Computed values

With r²SCAN, we obtain for Ag5O2(PO4)2 (No. 2) a hydrostatic pressure coefficient of the energy gap of 13.9 meV/GPa, a theoretical band-gap deformation potential dE_g/d ln V of -0.58 eV, a theoretical volume deformation potential of the minimum direct band gap of -0.38 eV, a volume dependence of the magnetic moment, ∂ln m/∂ln V of -0.31 and a bulk modulus B of 41.8 GPa. With r²SCAN, we obtain for Sr2AgIrO6 (No. 2) a hydrostatic pressure coefficient of the energy gap of -5.6 meV/GPa, a theoretical band-gap deformation potential dE_g/d ln V of 0.52 eV, a theoretical volume deformation potential of the minimum direct band gap of -0.13 eV, a volume dependence of the magnetic moment, ∂ln m/∂ln V of 0.33 and a bulk modulus B of 92.4 GPa.